Computed values

r2SCAN+rVV10 run on MgInBr3 (R-3) finished: heat of formation = -1.26 eV/atom
DFT-r2SCAN run on BaPd2O3 (I41/amd) finished: density = 6.99 g/cm^3, decomposition energy (negative if stable) = 8 meV/atom, atomization energy per atom = 4.52 eV/atom